When the (001) surface of anorpiment (As<sub>2</sub>S<sub>3</sub>) (P-1) is calculated with r2SCAN+D4, the surface formation energy is 0.1 J/m².

We ran r²SCAN on the Cu<sub>12</sub>Al<sub>4</sub>Ge<sub>3</sub>SiS<sub>20</sub>(01-1) surface (P1) (remark: may be polar) and found that its surface formation energy is 0.5 J/m².

When the Lu<sub>5</sub>Pb<sub>3</sub>Ge(010) surface (C2/m) is calculated with r²SCAN, the surface formation energy is 1.0 J/m².

When the NiAl<sub>2</sub>(110) surface (Fm-3m) (NM calculation) is calculated with r²SCAN, the surface formation energy is 1.6 J/m².

We ran r²SCAN on the MgCu2-type BaPd<sub>2</sub>(311) surface and found that its surface formation energy is 0.9 J/m².

We ran r²SCAN on the Bi<sub>2</sub>GeO<sub>5</sub>(111) surface (Cmc2<sub>1</sub>) and found that its surface formation energy is 0.9 J/m².

When the Hf<sub>4</sub>GaSnC<sub>2</sub>(0001) surface (P-6m2) is calculated with PBEsol, the surface formation energy is 2.0 J/m².

We ran r²SCAN on the ZnGaAlGeN<sub>4</sub>(112) surface (I-4) (remark: may be polar) and found that its surface formation energy is 2.7 J/m².

We ran r²SCAN on the Li<sub>2</sub>Hg(10-12) surface (P6<sub>2</sub>22) and found that its surface formation energy is 0.6 J/m².

We ran r²SCAN on the Pd<sub>2</sub>Cu<sub>11</sub>Zn<sub>7</sub>(116) surface (I4/mmm) and found that its surface formation energy is 1.5 J/m².

We ran r²SCAN on the TmGeO(20-21) surface (P6<sub>3</sub>mc) (remark: may be polar) and found that its surface formation energy is 1.1 J/m².

When the LiPaO<sub>3</sub>(01-12) surface (R3c) is calculated with r²SCAN (remark: perhaps lowered by a distortion), the surface formation energy is 1.0 J/m².

We ran r²SCAN on the Dy<sub>2</sub>IrAg(110) surface (Fm-3m) and found that its surface formation energy is 1.2 J/m².

We ran r²SCAN on the (211) surface of W3Tc (Fm-3m) and found that its surface formation energy is 3.4 J/m².

We ran r²SCAN on the HfTiO(111) surface (Cmmm) and found that its surface formation energy is 2.1 J/m².

We ran PBEsol on the CaIn<sub>5</sub>Pb<sub>2</sub>(001) surface (P4/mmm) and found that its surface formation energy is 0.5 J/m².